Calculated properties

formula & symmetry & functional & result \\
\hline
WMoPt2 & P4/mmm & LDA & volume 14.7 Å³/atom \\
cubic BaFeO3 & Pm-3m & r2SCAN-L & density of states within about 0.2 eV of the Fermi level 0.229 states/eV per atom; spin polarisation near the Fermi level -11.07 %; largest spin moment on one atom 2.972 μB \\